slab model of the orthorhombic Pca21 Hf0.5Zr0.5O2 (001) surface (free-standing, 4 cation layers), polar c axis, layer-by-layer Hf/Zr ordering, 2 adsorbed H2O per face per 26 Å² surface unit cell / PBEsol on r2SCAN+rVV10 geometries (remark: the same calculation in r2SCAN+rVV10 missed its lab check; includes the effect of the field from its faces' net charge; it may have no barrier to the lower form; rough, as the bare film leaves this phase; only metastable) / [E(slab + n H2O) − E(bare slab) − n E(H2O)]/n -1.238 eV